formula; symmetry; theory; result
beryllium tetraboride; Fmm2; PBE; atomic volume 6.6 Å³ per atom
Li₂ZnSn; F-43m; PBE; "density 4.74 g/cm3; E_compound − E_competing phases -14 meV atom⁻¹; atomisation energy per atom 2.20 eV/atom; total DOS at the Fermi energy 0.08 per eV per atom"